Simulation summary

| Compound | Space group | Case | Method | Remark | Spin population summed over all Ir atoms [electrons] | Spin population summed over all O atoms [electrons] | Spin population summed over all Zr atoms [electrons] |
|---|---|---|---|---|---|---|---|
| monoclinic ZrO2 | P21/c | Ir on Zr's site, charge +1, spin 1, about C1 symmetry | r2SCAN on HSE06 geometries | the ground state is unsure | 1.18 | 0.79 | 0.03 |